First-principles data

Compound; Space group; System; Functional; Result
WYC₂; No. 62; -; PBEsol; net magnetic moment μ 0.0 μ_B/atom
Al₃TaZr₄; No. 140; (310) facet; r2SCAN; E_surf 2.0 J m⁻²